DFT results

When HfCl4 adsorbed on a full inhibitor layer of bis(dimethylamino)dimethylsilane (bound by SiMe2(NMe2)2 → SiC6H17N2* + ½ H2; 2.0 per nm²) on clean (110) surface of molybdenum (in-plane cell area 1.54 nm²) is calculated with rev-vdW-DF2//r²SCAN+rVV10 (remark: not checked against measurements; it binds more strongly between the inhibitors), the non-dissociative adsorption energy (negative if bound) is -0.45 eV.
We ran RPBE on host Al-O bond close to the interface of an amorphous Al<sub>2</sub>O<sub>3</sub> film on amorphous SiO<sub>2</sub> (0.6 Å into the amorphous Al2O3 from interface 1, total charge 0, reaction: Al-O + H2O → Al-OH + H-O) (remark: one path at one site in one model; the bonds that change differ from those named; an end point may not be fully relaxed; more than one step, with one saddle converged; not checked against measurements) and found that its activation barrier in the forward direction is 1.08 eV.
When IrAl (CsCl prototype), Σ5 (310)[001] symmetric tilt GB, Ru on Ir site (areal solute density 1/0.85 nm⁻²) is calculated with DFT (PBEsol) (remark: not checked against measurements), the solute segregation energy to the energetically preferred site from a substitutional site in bulk IrAl (negative if bound) is 0.29 eV.
When MeCHO adsorbed on Si(100)-(2×1), with one H on each dimer atom (coverage 0.85 per nm², reacted: C2H5O (with H from the surface, on Si)) is calculated with r²SCAN+rVV10 (remark: not checked against measurements; other products may be lower), the reactive adsorption energy from the gas (negative if exothermic) is -1.84 eV.
We ran DFT (r2SCAN) on interstitial Al in Mo<sub>2</sub>N in I4<sub>1</sub>/amd, tetragonal (remark: not checked against measurements; the host's order may not be its lowest; the perfect host can distort, which makes this less sure; a lower, rearranged form of the interstitial may be missing; a lower, disordered structure isn't counted; it pushes an atom of N off its site) and found that its dissolution energy of Al, referenced to bulk Al is 5.10 eV.
We ran DD-RSH-CAM on interstitial Cr in m-HfO<sub>2</sub> (remark: a lower state may be missing; this method missed its lab check on levels) and found that its ZPL energy for electron capture by the +3 charge state is 4.17 eV, its reorganisation energy λ for electron capture by a centre of charge +3 is 1.68 eV, its mean phonon energy ħω for electron capture at q = +3 is 61 meV, its Huang–Rhys factor S (lower bound, electron capture, q = +3) is 27.4, its configuration-coordinate crossing-point barrier for electron capture by the +3 charge state is 0.92 eV and its peak emission energy E<sub>em</sub> for electron capture at charge +3 (if radiative) is 2.49 eV.
We ran LAK on r²SCAN geometries on an O atom (bonded to 1 In, 1 Ga and 1 Zn; 3.49 Å from the defect) at an O vacancy (charge 0; the missing O was bonded to 2 In and 1 Ga; nearest metals In at 1.9 Å, In at 2.0 Å, Ga at 2.9 Å, Zn at 3.9 Å and Zn at 4.0 Å) in low-density non-crystalline InGaZnO<sub>4</sub> (mass density 5.53 g/cm³) (remark: such values missed their lab check; a learned potential made the glass) and found that its oxygen-17 quadrupolar coupling C_Q is 4.77 MHz.
We ran HSE06-D3(BJ)//r²SCAN+rVV10 on the reaction Cl* + H* → HCl(g) (recombinative desorption) at the two atoms of one dimer (Si-Cl and Sn-H) on otherwise H-terminated Si(001)-(2×1) (in-plane supercell area 2.36 nm²) (remark: not checked against measurements) and found that its overall reaction energy, products separated is 2.29 eV, its reaction energy with products still adsorbed is 1.95 eV and its energy needed to release the adsorbed product into the gas phase is 0.34 eV.
When the reaction C6H13S* → C6H13* + S* at a full inhibitor layer of hexanethiol (bound by HexSH → C6H13S* + ½ H2; 6.1 per nm²) on clean (110) surface of tungsten (in-plane cell area 1.48 nm²) is calculated with RPBE//r²SCAN+rVV10 (remark: r2SCAN+rVV10 missed its lab check on layers' densities and losses; the products may lie far above their lowest places; the reference surface relaxed to a lower form), the reaction energy with products adsorbed is 0.31 eV.
We ran rev-vdW-DF2//r²SCAN+rVV10 on the reaction Hf(NMe2)4 → C8H23HfN4* + H* (by C-H scission; Hf(NMe2)4 = tetrakis(dimethylamido)hafnium) at a full inhibitor layer of (dimethylamino)trimethylsilane (bound by SiMe3(NMe2) → SiC5H14N* + ½ H2; 2.0 per nm²), less one molecule per cell, on clean (0001) surface of cobalt (in-plane cell area 1.47 nm²) (remark: not checked against measurements; an unconfirmed saddle) and found that its TS energy relative to separated reactants is -0.41 eV and its E<sub>a</sub> from the adsorbed state is 0.61 eV.
We ran r²SCAN ΔSCF on r²SCAN+rVV10 geometries on a C atom (in C8H14HfNO; bonded to 3 H and O) of the adsorbed product of the step O-Hf(C5H5)(NMe2)2* + MeOH → O-Hf(C5H5)(NMe2)(OMe)* + HNMe2 (earlier: HfCp(NMe2)3 binds at O-H and loses NMe2 as HNMe2) on (101) surface of α-cristobalite SiO<sub>2</sub> with a single-silanol density of 4.9 nm⁻² (0.61 nm⁻² coverage) (remark: not checked against measurements; the product may have lower forms) and found that its C 1s ΔBE vs. C bonded to 3 H and O in MeOH gas is -0.52 eV, its initial-state part of the C 1s shift (relative to C bonded to 3 H and O in gaseous MeOH) is 0.70 eV and its final-state (screening) part of the C 1s shift (relative to C bonded to 3 H and O in gaseous MeOH) is -1.22 eV.
When gaseous GeCl2(NH3) (name: amminedichlorogermanium) is calculated with binary-encounter-Bethe (BEB) theory on Hartree-Fock orbitals with an ωB97M-V threshold (remark: not checked against measurements), the electron-impact ionization rate constant (Maxwellian EEDF, T<sub>e</sub> = 2 eV) is 4.2e-16 m³/s, the electron-impact ionization rate constant (Maxwellian EEDF, T<sub>e</sub> = 3 eV) is 3.3e-15 m³/s, the electron-impact ionization rate constant (Maxwellian EEDF, T<sub>e</sub> = 5 eV) is 2e-14 m³/s and the electron-impact ionization rate constant (Maxwellian EEDF, T<sub>e</sub> = 10 eV) is 9.9e-14 m³/s.